{"compound": "hexagonal ordered Rb₀.₅K₀.₅Te", "space_group": "P-62m, hexagonal", "method": "r²SCAN+rVV10", "heat of formation [eV per atom]": -0.99}
{"compound": "(101)-oriented CuAu-I-type IrMn surface", "method": "r²SCAN", "surface energy [J/m2]": 2.39}
{"compound": "orthorhombic BiSrK", "space_group": "Pnma, orthorhombic", "method": "r²SCAN", "magnetic moment [μ_B/atom]": 0.00}
{"compound": "tetragonal InNb₄Zr₂", "space_group": "I4/mmm, tetragonal", "method": "r²SCAN+rVV10", "modulus of rigidity [GPa]": 21, "Young's modulus of elasticity [GPa]": 60}
{"compound": "monoclinic AlGaAgNaO₄", "space_group": "P2/m, monoclinic", "method": "r²SCAN+rVV10", "bulk elastic modulus [GPa]": 157}
{"compound": "(110)-oriented tetragonal calcium dihydride surface", "space_group": "P4₂/mnm, tetragonal", "method": "r²SCAN", "surface energy [J/m2]": 0.45}
{"compound": "orthorhombic TiAlScO₅", "space_group": "Amm2, orthorhombic", "method": "r²SCAN", "density [g/cm^3]": 3.67, "E_compound − E_competing phases [meV per atom]": 37, "cohesive energy E_c [eV per atom]": 6.77}
{"compound": "rhombohedral Sn₃MgGe₄Te₈", "space_group": "R3m, rhombohedral", "method": "r²SCAN", "ε_inf": 41.95}
{"compound": "triclinic Cd₃Ag₆Sb₄Se₉S₃", "space_group": "P1, triclinic", "method": "r²SCAN", "magnetic moment [μ_B/atom]": 0.00}
{"compound": "Cu2WSe4", "space_group": "I-42m", "method": "r²SCAN+rVV10", "modulus of rigidity [GPa]": 19, "Young's modulus of elasticity [GPa]": 48}
{"compound": "monoclinic SnCaTe₂", "space_group": "C2/c, monoclinic", "system": "gap: HSE06, wavelength: 1064, thickness: 500", "method": "r²SCAN with spin-orbit coupling, by independent particles and with the shift to HSE06's gap", "polarization-dependent absorption edge shift including spin-orbit effects [eV]": 0.00, "linear absorption coefficient at a wavelength of 1064 nm including spin-orbit effects [per μm]": 0, "upper limit of solar power conversion efficiency (PCE) for a 500 nm film with SOC included [%]": 28.0, "ε_∞ (IPA+SOC)": 13.33}
{"compound": "trigonal Al₃LiSiAs₂", "space_group": "P3m1, trigonal", "method": "DD-RSH-CAM with spin-orbit coupling", "calculated E_gap [eV]": 1.03}
{"compound": "Ba2YCoO5", "space_group": "P21/c", "method": "r²SCAN+U", "bulk elastic modulus [GPa]": 87}
{"compound": "monoclinic TiHf₅Ba₆O₁₈", "space_group": "C2/m, monoclinic", "method": "r²SCAN", "ε_inf": 4.56, "frequency of the lowest-lying optical mode [cm-1]": 85, "max. Gamma-point phonon frequency (incl. LO/TO splitting) [cm-1]": 803}
{"compound": "rhombohedral SnP₂Se₃S₃", "space_group": "R3, rhombohedral", "method": "r²SCAN+rVV10", "V/N [Å^3/atom]": 24.5}
{"compound": "orthorhombic In₂CdGeN₄", "space_group": "Pnma, orthorhombic", "method": "r²SCAN", "heat of formation [eV per atom]": -0.08}